Calculated properties

crystal & system & functional & remark & electron affinity χ [eV] \\
\hline
Ga4Te2SeS & sheet & DFT (LDA) & doubtful & 4.19 \\
ZrSnS4 & sheet, +0.5% biaxial strain in its plane & DFT (LDA) & - & 6.50 \\
CrI3 (chromium triiodide) & sheet, biaxial in-plane strain ε = +1.5% & DFT (PBE) & - & 4.21 \\
WSSe & sheet & DFT (PBE) & doubtful & 3.36 \\